{"formula": "FrLuSe2", "sg": "R-3m", "xc": "MS0", "energy of formation [eV per atom]": -1.7}
{"formula": "tetragonal HfIr₂Si₂", "sg": "I4/mmm, tetragonal", "xc": "optB88-vdW", "energy of formation [eV per atom]": -0.8}
{"formula": "monoclinic As₄O₂S₂TeSe", "sg": "Cm, monoclinic", "xc": "r2SCAN+D3(BJ)", "energy of formation [eV per atom]": -0.4}
{"formula": "Li2H4O2BrI", "sg": "Pmm2", "xc": "PBEsol", "energy of formation [eV per atom]": -1.3}